Calculated properties

Rb₂WClI₄Br (I4mm) was studied in PET-MAD-S 1.6 (machine-learned potential), where its ΔH_f equals -1.11 eV/atom. Within LDA, AlInB₄N₂Sb₄ (Cm) (remark: doubtful: it includes the strain energy of another functional's geometry) is found to have a ΔH_f of 0.04 eV/atom. Within PET-MAD-S 1.6 (machine-learned potential), Li₃AgPb₄Te₄F₄ (I4̄2m) is found to have a ΔH_f of -1.41 eV/atom. AgPtCuAl₅ (Cmcm) was studied in PBEsol, where its ΔH_f equals -0.25 eV/atom. Within r2SCAN, TaNb₂W₈ (C2/m) is found to have a ΔH_f of -0.07 eV/atom. TiCo₂Pt (P4/mmm) was studied in r2SCAN (remark: doubtful: a missing or small moment may come from starting with too little spin, or none), where its ΔH_f equals -0.43 eV/atom. Within r2SCAN+D4, Cs₂AgCl₇ (I4/mmm) is found to have a ΔH_f of -1.22 eV/atom. Within LDA, TaNiGe (Pnma) (remark: doubtful: it includes the strain energy of another functional's geometry) is found to have a ΔH_f of -0.46 eV/atom. Rh₃CoGa₄ (P4/mmm) was studied in PBEsol, where its ΔH_f equals -0.61 eV/atom. Within r2SCAN, Pd₂Au₈Ag (C2/m) is found to have a ΔH_f of -0.08 eV/atom. CuAlSeS (Cc) was studied in HSE06 (remark: doubtful: it includes the strain energy of another functional's geometry), where its ΔH_f equals -0.89 eV/atom. Within r2SCAN+SOC, PbCd₃S₄ (Cm) (remark: doubtful: it includes the strain energy of another functional's geometry) is found to have a ΔH_f of -0.68 eV/atom. At₂Br (C2) was studied in rVV10, where its ΔH_f equals -0.39 eV/atom. Ti₃MoGa₂ (P4/mmm) was studied in PBEsol, where its ΔH_f equals -0.43 eV/atom. IrTe₅ (C2/m) was studied in r2SCAN+SOC (remark: doubtful: it includes the strain energy of another functional's geometry), where its ΔH_f equals -0.11 eV/atom. Within OFR2, Ba₂CaTaO₆ (C2/m) (remark: doubtful: it includes the strain energy of another functional's geometry) is found to have a ΔH_f of -2.92 eV/atom.